First-principles data

intermetallic NaCaBi (P63/mmc, No. 194) (temperature: 300, doping: 20) was studied in a relaxation time of 10 fs in r2SCAN with spin-orbit coupling, where its power factor S²σ at optimal electron doping at 300 K for a relaxation time of 10 fs equals 2.5 μW/(cm K²) and its maximum p-type power factor at 300 K (τ = 10 fs) equals 4.6 μW/(cm K²).
Within a relaxation time of 10 fs in r2SCAN with spin-orbit coupling, rubidium actinium oxide (RbAcO2) (R-3m, No. 166) (temperature: 300, doping: 20) is found to have a power factor S²σ at optimal electron doping at 300 K for a relaxation time of 10 fs of 2.6 μW/(cm K²) and a maximum p-type power factor at 300 K (τ = 10 fs) of 16.5 μW/(cm K²).
Within a relaxation time of 10 fs in r2SCAN, SbAsTe3 (P3m1) (temperature: 300, doping: 18) is found to have a power factor S²σ at optimal electron doping at 300 K for a relaxation time of 10 fs of 45.1 μW/(cm K²) and a maximum p-type power factor at 300 K (τ = 10 fs) of 15.5 μW/(cm K²).
Within a relaxation time of 10 fs in r2SCAN with spin-orbit coupling, Ge5Te4Se (R3m) (temperature: 300, doping: 20) is found to have a power factor S²σ at optimal electron doping at 300 K for a relaxation time of 10 fs of 11.4 μW/(cm K²) and a maximum p-type power factor at 300 K (τ = 10 fs) of 6.6 μW/(cm K²).